{"compound": "Hf2 S1 Se2 Te1", "space_group": "P3m1", "system": "point defect Se_Te^{0}, 24 atoms per supercell, pure elements as reference", "method": "r2SCAN+D3(BJ)", "formation energy [eV]": -0.93}
{"compound": "SnC", "space_group": "P63mc", "system": "neutral C vacancy (site 2 of 2), 32-atom cell, Sn-rich", "method": "PET-OMat-S (machine-learned potential)", "formation energy [eV]": 1.68}